HSE06 hybrid DFT predicts that Au4Si (I-42m) (-1.5% uniaxial strain along [110]) has a computed band gap of 0.00 eV.

HSE06 hybrid DFT gives ZnPbSb2 (I-42d) a computed band gap of 0.00 eV.

r2SCAN+D3(BJ) gives ZnAsS3 (C2/m) (+1.5% biaxial strain in the (001) plane) a computed band gap of 1.77 eV.

r2SCAN meta-GGA predicts that ZrHf3CN3 (Amm2) has a computed band gap of 0.00 eV.

HSE06 hybrid DFT predicts that RhPt (P4/mmm) has a computed band gap of 0.00 eV.

SOGGA11-X gives Be4Se3O (P-43m) a computed band gap of 4.43 eV.

HSE06 hybrid DFT gives TaPd2Ni (P4/mmm) (-3.6% biaxial strain in the (001) plane, other dimensions held) a computed band gap of 0.00 eV.

WC gives Sc3Al2N5 (R-3m) (+1% biaxial strain in the (0001) plane) a computed band gap of 0.42 eV.

DFT-LDA predicts that Al2BPAs2 (P3m1) (at 12 GPa) has a computed band gap of 0.34 eV.

WC gives RbAuSeS (Pmc21) a computed band gap of 0.83 eV.

HSE06 hybrid DFT gives MgLa2HfO6 (R-3) a computed band gap of 6.28 eV.

optB86b-vdW gives La2Ni4AsPN2 (Amm2) a computed band gap of 0.00 eV.

HSE06 hybrid DFT gives calcium ferrite-type SrIn2O4 (+1.2% uniaxial strain along [001]) a computed band gap of 3.48 eV. As measured, unstrained SrIn2O4 (tunnel structure, Pnma) has a band gap of 3.6 eV.

HSE06 hybrid DFT predicts that ScAlN2 (P3m1) has a computed band gap of 4.44 eV.

optB88-vdW gives LaGaAsF (P4/nmm) a computed band gap of 0.00 eV.

rev-vdW-DF2 gives Sc2Au3Zn (P-3m1) a computed band gap of 0.00 eV.

r2SCAN0 gives ScInCu2O4 (P-6m2) (2 + 2 superlattice) a computed band gap of 2.91 eV.

r2SCAN meta-GGA predicts that CsAuSe3 (C2/c) (+3.6% shear strain between [001] and [010]) has a computed band gap of 1.42 eV.

GW (G0W0 from HSE06) predicts that Al2SSe2 (Imm2) has a computed band gap of 3.84 eV.

r2SCAN meta-GGA gives Al4As3Sb (P-4m2) a computed band gap of 1.39 eV.

DD-RSH-CAM+SOC gives K2Tl3InBr6 (C2) a computed band gap of 3.84 eV.

mBJ predicts that MgBe2Se3 (Cc) has a computed band gap of 3.73 eV.

mBEEF gives BaSrO4 (Pmmn) (2 + 2 superlattice) a computed band gap of 2.65 eV.

HSE06 hybrid DFT gives SrAuSn3 (I4mm) a computed band gap of 0.00 eV.